We ran hybrid DFT (HSE06) on W on Hf's site next to a vacancy of Hf in monoclinic HfO2 (P21/c) (remark: W_Hf–v_Hf can rearrange into a lower defect; v_Hf(-4) may not be converged) and found that its association energy (energy released on pairing) for Fermi energy at mid-gap is 2.46 eV.